Computed values

With transition-state theory on HSE06-D3(BJ)//r2SCAN+rVV10, we obtain for the reaction MoOCl4 → MoOCl4* (in which the surface's O-H bond parts) on a-HfO2 (6.7 OH/nm²) (A = 1.19 nm², P = 10 Pa) (remark: r2SCAN+rVV10 missed its lab check on sticking probabilities; a structure isn't fully relaxed; includes a rearrangement of the surface; its electronic state is in doubt; one patch of a glass that a learned potential made; other bonds change too; with estimated vibrations) a log10 of the rate constant from the adsorbed state in s⁻¹ at 250 °C of -7.1.